Calculated properties

Within r²SCAN, As3GeIr4Sr2 [P-4m2] is found to have a N(E_F) including spin-orbit coupling of 0.35 per eV per atom.

AlBCdO4 [I-4] was studied in r²SCAN shifted to the HSE06 gap, where its ordinary index n_o at 589 nm (E ⊥ c) equals 1.73 and its refractive index along the c axis at 589 nm equals 1.72.

Within r²SCAN shifted to the HSE06 gap, Ga3Ge2O14SbSr3 [P321] is found to have a direct-transition absorption onset at α = 1 × 10⁴ cm⁻¹ of 5.27 eV, a theoretical energy difference ΔE (absorption onset minus band gap) of 0.22 eV, a direct-transition absorption onset at α = 10 × 10⁴ cm⁻¹ of 5.86 eV, a direct-transition absorption coefficient α(589 nm) of 0.00 per μm and an ideal solar conversion efficiency of a 0.5 micron thick PV cell without phonon-assisted absorption of 0.0 %.

Within r²SCAN, Al2O9Sr3Ta [P-3m1] is found to have a net magnetic moment μ of 0.00 Bohr magnetons per atom.

Within r²SCAN, Ag8As [I4/mmm] is found to have a theoretical band gap E_g of 0.00 eV.

Within r²SCAN+SOC, AcGeS4Tl [P21/m] is found to have an energy separation of the spin-split valence bands of 0.00 meV, an α (VB spin splitting) of 0.00 eV Å, a CB spin splitting of 0.00 meV and a k-linear conduction-band spin-splitting coefficient of 0.00 eV Å.

Within r²SCAN+rVV10, ordered RbYTe1.5S0.5 [P3m1] is found to have an energy above the ground-state hull of 33 meV per atom, a cohesive energy (E_coh) of 4.37 eV per atom, a calculated density of 4.65 g/cm³ and a formation energy with SOC of -1.752 eV per atom.

Ba6N3Se [P21/m] was studied in r²SCAN+rVV10, where its Ba 5p orbital occupancy per atom equals 5.9, its centre of gravity of the occupied Ba 5p states with respect to the Fermi energy equals -13.52 eV, its N 2p orbital occupancy per atom equals 4.7, its centre of gravity of the occupied N 2p states with respect to the Fermi energy equals -1.57 eV, its Se 4p orbital occupancy per atom equals 5.3 and its centre of gravity of the occupied Se 4p states with respect to the Fermi energy equals -2.99 eV.

CeS6Y3 [P21/m] was studied in r²SCAN, where its stiffness matrix element C11 equals 125 GPa, its stiffness matrix element C12 equals 37.3 GPa, its stiffness matrix element C13 equals 54.1 GPa, its stiffness matrix element C22 equals 128 GPa, its stiffness matrix element C23 equals 50.7 GPa and its stiffness matrix element C33 equals 134 GPa.

Within r²SCAN, Pt2SnSi [Pmmn] is found to have a mean Bader atomic volume of platinum of 21.1 Å^3, a mean Bader atomic volume of tin of 18.7 Å^3 and a mean Bader atomic volume of silicon of 10.9 Å^3.

AlBaCa2 [P4mm] was studied in r²SCAN, where its orbital-resolved DOS at E_F for Ba 5d (eV⁻¹ per Ba atom) equals 0.66, its orbital-resolved DOS at E_F for Ca 3d (eV⁻¹ per Ca atom) equals 0.39 and its orbital-resolved DOS at E_F for Al 3p (eV⁻¹ per Al atom) equals 0.54.

LaNi6Ga6 [Immm] was studied in r²SCAN, where its interband imaginary permittivity ε″ at 0.5 eV equals 71, its interband imaginary permittivity ε″ at 0.75 eV equals 48, its interband imaginary permittivity ε″ at 1 eV equals 46, its interband imaginary permittivity ε″ at 1.25 eV equals 31, its interband imaginary permittivity ε″ at 1.5 eV equals 25 and its interband imaginary permittivity ε″ at 2 eV equals 15.

Within r²SCAN+rVV10, AlBiSr [Pnma] (remark: metallic, and in good metals electrons carry most of the heat) is found to have a B/G of 1.99, a compressional wave velocity of 3.32 km s⁻¹, a speed of sound (transverse waves) of 1.82 km s⁻¹, a mean sound velocity v_m of 2.03 km s⁻¹, a Debye temp. of 191 K and a minimum lattice thermal conductivity κ_min of 0.39 W/m·K.

As4Be3K2Si [C222] was studied in r²SCAN, where its electron effective mass along [100] equals 0.35 m0, its electron effective mass along the c axis equals 0.36 m0 and its electron effective mass along the b axis equals 27 m0.

Within r²SCAN, LiP7 [I41/acd] is found to have a mean Bader atomic volume of lithium of 4.2 Å^3 and a mean Bader atomic volume of phosphorus of 23.5 Å^3.

HfMnNb [I4mm] was studied in r²SCAN, where its Hf 5d orbital occupancy per atom equals 3.1, its centre of gravity of the occupied Hf 5d states with respect to the Fermi energy equals -1.94 eV, its Nb 4d orbital occupancy per atom equals 4.3, its centre of gravity of the occupied Nb 4d states with respect to the Fermi energy equals -2.03 eV, its Mn 3d orbital occupancy per atom equals 5.9 and its centre of gravity of the occupied Mn 3d states with respect to the Fermi energy equals -1.50 eV.

Fe8Mo3Ru [P3m1] was studied in r²SCAN, where its shear modulus G equals 89.1 GPa, its Young's modulus E equals 231 GPa, its transverse contraction ratio equals 0.30, its calculated density equals 8.97 g/cm³, its inverse volume compressibility equals 189 GPa and its A^U equals 0.05.

PdF4 [Cmce] was studied in r²SCAN+rVV10, where its mean Bader atomic volume of palladium equals 10.4 Å^3 and its mean Bader atomic volume of fluorine equals 11.9 Å^3.

AgCa5Cl12 [C2/m] was studied in r²SCAN+rVV10, where its electric field gradient V_zz at Ag equals -12.8 ×10²¹ V/m² and its electric field gradient asymmetry η at the silver nucleus equals 0.16.

BIr6Ti2 [Fm-3m] was studied in r²SCAN (remark: metallic, and in good metals electrons carry most of the heat), where its B/G equals 1.84, its compressional wave velocity equals 5.60 km s⁻¹, its speed of sound (transverse waves) equals 3.14 km s⁻¹, its mean sound velocity v_m equals 3.50 km s⁻¹, its Debye temp. equals 435 K and its minimum lattice thermal conductivity κ_min equals 1.2 W/m·K.

Within r²SCAN, Al5Cu5Eu2 [Pmmm] is found to have a Eu 5d orbital occupancy per atom of 2.1, a centre of gravity of the occupied Eu 5d states with respect to the Fermi energy of -2.58 eV, a Eu 4f orbital occupancy per atom of 6.7, a centre of gravity of the occupied Eu 4f states with respect to the Fermi energy of -0.34 eV, a Cu 3d orbital occupancy per atom of 9.7 and a centre of gravity of the occupied Cu 3d states with respect to the Fermi energy of -3.35 eV.

GeIr2La4 [I-42d] was studied in r²SCAN, where its reflectance at 450 nm equals 53 %, its reflectance at 550 nm equals 57 %, its reflectance at 633 nm equals 53 % and its reflectance at 650 nm equals 53 %.

Within r²SCAN, In3PtY10 [P63/mmc] is found to have a density of states at the Fermi energy of 0.64 per eV per atom.

AuGa2Pd [C2/m] was studied in r²SCAN, where its hyperbolic spectral bandwidth Δ(ħω) equals 0.28 eV and its ⟨ε_2^inter⟩ (800–2500 nm) equals 20.